Calculations on GaAlAs2:Be (P-4m2, [Be] = 3.4×10²⁰ cm⁻³, 3.12% of Al sites) (neutral dopants arranged periodically in an ordered alloy, fixed undoped r2SCAN cell, without spin-orbit interaction) with r²SCAN (remark: not checked against measurements) yield a Fermi level below the valence band edge of 0.122 eV and a Fermi level below the conduction band edge of 1.547 eV.

With TASK on r²SCAN geometries, we obtain for the P-4m2 phase of GaAlAs2 in which zinc substitutes for 12.5% of the gallium atoms (1.4×10²¹ dopants per cm³) (neutral dopants arranged periodically in an ordered alloy, fixed undoped r2SCAN cell, without spin-orbit interaction) (remark: not checked against measurements) a Fermi level below the valence band edge of 0.269 eV and a Fermi level below the conduction band edge of 2.299 eV.

With r²SCAN on r²SCAN+rVV10 geometries, we obtain for 2H-MoSe2 (P63/mmc) substitutionally doped with vanadium to 6.7×10²⁰ cm⁻³ (4.17% of the molybdenum sites) (layered bulk, neutral dopants in a periodic supercell, undoped r2SCAN+rVV10 lattice parameters, without SOC) (remark: not checked against measurements; the sampled k-points may miss some valleys) a Fermi level below the valence band edge (undoped host with as many holes in jellium) of 0.285 eV.

With HSE06 on r²SCAN+rVV10 geometries, we obtain for HfS2:N (space group P-3m1) with N substituting 2.08% of S, [N_S] = 6.2×10²⁰ cm⁻³ (layered bulk, neutral dopants in a periodic supercell, undoped r2SCAN+rVV10 lattice parameters, without SOC) (remark: not checked against measurements) a Fermi level below the valence band edge (undoped host with as many holes in jellium) of 0.139 eV.

Calculations on 2H-MoS2 (P63/mmc) substitutionally doped with nitrogen to 5.8×10²⁰ cm⁻³ (1.56% of the sulfur sites) (layered bulk, neutral dopants in a periodic supercell, undoped r2SCAN+rVV10 lattice parameters, without SOC) with TASK on r²SCAN+rVV10 geometries (remark: not checked against measurements) yield a Fermi level below the valence band edge (undoped host with as many holes in rigid bands) of 0.335 eV and a density of states at the Fermi level (undoped host with as many holes in rigid bands) of 2.8e+21 per eV per cm³.

Calculations on GaAs (F-43m) with Sn on 6.25% of the As sites (1.4×10²¹ cm⁻³) (periodic array of neutral dopants, at the undoped r2SCAN lattice, no spin-orbit coupling) with r²SCAN (remark: not checked against measurements) yield a Fermi level below the valence band edge (undoped host with as many holes in jellium) of 0.346 eV.

With TASK on r²SCAN geometries, we obtain for BAs (F-43m) with C on 1.56% of the As sites (5.7×10²⁰ cm⁻³) (periodic array of neutral dopants, at the undoped r2SCAN lattice, no spin-orbit coupling) (remark: not checked against measurements) a Fermi level below the valence band edge of 0.279 eV and a Fermi level below the conduction band edge of 1.854 eV.

Calculations on AlAs (F-43m) with Zn on 6.25% of the Al sites (1.4×10²¹ cm⁻³) (periodic array of neutral dopants, at the undoped r2SCAN lattice, no spin-orbit coupling) with r²SCAN (remark: not checked against measurements) yield a Fermi level below the valence band edge (undoped host with as many holes in rigid bands) of 0.228 eV and a density of states at the Fermi level (undoped host with as many holes in rigid bands) of 9e+21 per eV per cm³.

With r²SCAN, we obtain for AlSb (space group F-43m) doped with 5.4×10²⁰ cm⁻³ Mg occupying 3.12% of the Al sublattice (ordered doping with neutral centers, lattice parameters constrained to undoped r2SCAN+rVV10 values, excluding spin-orbit coupling) (remark: not checked against measurements) a Fermi level below the valence band edge (undoped host with as many holes in jellium) of 0.174 eV.

Calculations on bulk AlSb (F-43m) in which Ge substitutes for 6.25% of the Sb (N_Ge = 1.1×10²¹ cm⁻³) (ordered doping with neutral centers, lattice parameters constrained to undoped r2SCAN+rVV10 values, excluding spin-orbit coupling) with HSE06 on r²SCAN geometries (remark: not checked against measurements) yield a Fermi level below the valence band edge (undoped host with as many holes in rigid bands) of 0.277 eV and a density of states at the Fermi level (undoped host with as many holes in rigid bands) of 6.1e+21 per eV per cm³.

Calculations on CdTe (space group F-43m) doped with 4.5×10²⁰ cm⁻³ Na occupying 3.12% of the Cd sublattice (ordered doping with neutral centers, lattice parameters constrained to undoped r2SCAN+rVV10 values, excluding spin-orbit coupling) with HSE06 on r²SCAN geometries (remark: not checked against measurements) yield a Fermi level below the valence band edge of 0.125 eV and a Fermi level below the conduction band edge of 1.707 eV.

With r²SCAN, we obtain for the P-4m2 phase of GaAlAs2 in which silicon substitutes for 6.25% of the arsenic atoms (1.4×10²¹ dopants per cm³) (neutral dopants arranged periodically in an ordered alloy, fixed undoped r2SCAN cell, without spin-orbit interaction) (remark: not checked against measurements) a Fermi level below the valence band edge (undoped host with as many holes in jellium) of 0.285 eV.

Calculations on the 2H polytype of MoSe2 (P63/mmc) with antimony replacing 6.25% of the selenium (2.0×10²¹ dopant atoms per cm³) (layered bulk, neutral dopants in a periodic supercell, undoped r2SCAN+rVV10 lattice parameters, without SOC) with TASK on r²SCAN+rVV10 geometries (remark: not checked against measurements; the sampled k-points may miss some valleys) yield a Fermi level below the valence band edge (undoped host with as many holes in jellium) of 0.479 eV.

With HSE06 on r²SCAN geometries, we obtain for GaAlAs2:Cd (P-4m2, [Cd] = 6.8×10²⁰ cm⁻³, 6.25% of Ga sites) (neutral dopants arranged periodically in an ordered alloy, fixed undoped r2SCAN cell, without spin-orbit interaction) (remark: not checked against measurements) a Fermi level below the valence band edge (undoped host with as many holes in rigid bands) of 0.188 eV and a density of states at the Fermi level (undoped host with as many holes in rigid bands) of 5.7e+21 per eV per cm³.

Calculations on InSb (F-43m) with Zn on 6.25% of the In sites (9.0×10²⁰ cm⁻³) (periodic array of neutral dopants, at the undoped r2SCAN+rVV10 lattice, no spin-orbit coupling) with TASK on r²SCAN geometries (remark: not checked against measurements) yield a Fermi level below the valence band edge (undoped host with as many holes in rigid bands) of 0.324 eV and a density of states at the Fermi level (undoped host with as many holes in rigid bands) of 4.6e+21 per eV per cm³.